Computed values

* cubic BiCoTi (space group F-43m, No. 216): DFT (PBEsol) (remark: without LO-TO splitting) highest zone-center phonon 241 cm-1
* orthorhombic Al2GaAs3 (space group C222_1, No. 20), using the GaAl2P3 cell parameters: HSE06 hybrid DFT computed band gap 1.90 eV
* tetragonal AgY5 (space group P4/mmm, No. 123): SCAN (remark: doubtful: it includes the strain energy of another functional's geometry) formation energy -0.10 eV/atom
* orthorhombic CdCu2GeS2Se2 (space group Fmm2, No. 42): DFT-LDA computed band gap 0.17 eV